Calculated properties

At the GAM level, the (110) surface of HgMnK2Cl6 in P-1 (7.2-Å-thick slab) (remark: not the ground state; doubtful: it includes the strain energy of another functional's geometry) shows a surface energy of 0.1 J/m².

According to MACE-MPA-0 (machine-learned potential), the (11-20) surface of Sn2CuAuPd in P3m1 (6.6-Å-thick slab) has a surface energy of 0.6 J/m².

At the PBEsol level, the (100) surface of Hf8Si in I4/mmm (13.9-Å-thick slab) shows a surface energy of 2.1 J/m².

At the LDA level, the (100) surface of Pb4CdS5 in I4/m (9.2 Å film) (remark: doubtful: it includes the strain energy of another functional's geometry) shows a surface energy of 0.5 J/m².

According to PET-OMat-S (machine-learned potential), the (110) surface of CrSc2F8 in C2/m (15.3-Å-thick slab) has a surface energy of 0.5 J/m².

At the EAM (force field) level, the (110) surface of Ni4Pd in I4/m (4.0-Å-thick slab) shows a surface energy of 2.1 J/m².

At the optB88-vdW level, the (10-10) surface of PtSc6Se2 in P-62m (19.4-Å-thick slab) (remark: doubtful: it includes the strain energy of another functional's geometry) shows a surface energy of 0.9 J/m².

At the r²SCAN+rVV10 level, the (101) surface of NiIr4W5 in P4/mmm (10.8-Å-thick slab) shows a surface energy of 3.8 J/m².

At the PBEsol level, the (111) surface of Se in Pm-3m (16.1-Å-thick slab) shows a surface energy of 0.5 J/m². In the lab, Se (P3121) shows a mean surface energy of 0.291 J/m² (sessile drop).

At the HSE06 level, the (11-20) surface of CsKZn2As2 in P-3m1 (6.3 Å film) shows a surface energy of 0.4 J/m².

At the HSE06 level, the (110) surface of HfZr5In4 in P4/mmm (8.8 Å film) (remark: doubtful: it includes the strain energy of another functional's geometry) shows a surface energy of 1.5 J/m².

At the HSE06 level, the (001) surface of GaAl2PAs2 in Immm (22.7 Å film) (remark: doubtful: it includes the strain energy of another functional's geometry) shows a surface energy of 0.6 J/m².

At the PET-OMAD-S (machine-learned potential) level, the (10-10) surface of MgSr5 in R32 (6.0-Å-thick slab) shows a surface energy of 0.3 J/m².

At the mBEEF level, the (100) surface of CaP3 in C2/m (7.9-Å-thick slab) (remark: doubtful: it includes the strain energy of another functional's geometry) shows a surface energy of 1.0 J/m².

At the PET-MAD-S 1.6 (machine-learned potential) level, the (100) surface of SnAg2BeS4 in I-4 (14.1-Å-thick slab) shows a surface energy of 0.8 J/m².

At the LDA level, the (010) surface of Nb2Ni2GeSi in Pmc21 (14.2 Å film) (remark: doubtful: it includes the strain energy of another functional's geometry) shows a surface energy of 2.7 J/m².

According to r²SCAN+rVV10, the (110) surface of Zn2NiFe in P4/mmm (5.5-Å-thick slab) has a surface energy of 2.1 J/m².

At the OFR2 level, the (110) surface of MnN in I4/m (15.8-Å-thick slab) (remark: doubtful: it includes the strain energy of another functional's geometry) shows a surface energy of 1.0 J/m².

According to LDA, the (100) surface of ZnCd2SeTe2 in Cmc21 (13.2-Å-thick slab) (remark: doubtful: it includes the strain energy of another functional's geometry) has a surface energy of 0.3 J/m².

According to LDA, the (101) surface of TlSe-type InTlTe2 in I4/mcm (5.4-Å-thick slab) (remark: doubtful: it includes the strain energy of another functional's geometry) has a surface energy of 0.3 J/m².

According to r2SCAN, the (11-20) surface of ordered K0.5Na0.5GeAs in P3m1 (7.6-Å-thick slab) has a surface energy of 0.5 J/m².

At the MACE-MPA-0 (machine-learned potential) level, the (100) surface of SnNb5 in Cmmm (6.9-Å-thick slab) shows a surface energy of 1.9 J/m².

According to r2SCAN, the (010) surface of SiGe2N4 in P21/m (4.5-Å-thick slab) has a surface energy of 2.6 J/m².

According to PBEsol, the (11-20) surface of AlInSrGe2 in P3m1 (6.5-Å-thick slab) has a surface energy of 0.8 J/m².

According to SOGGA, the (001) surface of pseudobrookite TiSc2O5 (10.0-Å-thick slab) has a surface energy of 1.0 J/m².

At the PBEsol level, the (110) surface of AlRuVTa in F-43m (6.6-Å-thick slab) shows a surface energy of 2.5 J/m².

At the HSE06 level, the (010) surface of Pd3PtMg2 in Cmmm (6.1-Å-thick slab) (remark: doubtful: it includes the strain energy of another functional's geometry) shows a surface energy of 1.3 J/m².

According to HSE06, the (110) surface of Hg2Rb4O in C2/m (12.4-Å-thick slab) (remark: doubtful: it includes the strain energy of another functional's geometry) has a surface energy of 0.1 J/m².

At the r²SCAN+D3(BJ)-ATM level, the (10-10) surface of Zn2Sc2O5 in P-3m1 (5.5-Å-thick slab) shows a surface energy of 1.1 J/m².

According to r2SCAN, the (001) surface of Ru6TaHf5 in Immm (6.8-Å-thick slab) has a surface energy of 2.4 J/m².

At the r2SCAN level, the (11-20) surface of AlZnAu2Mg in P3m1 (8.9-Å-thick slab) shows a surface energy of 1.0 J/m².

At the r2SCAN level, the (100) surface of Sn4Rh3 in C2/m (12.5-Å-thick slab) shows a surface energy of 1.5 J/m².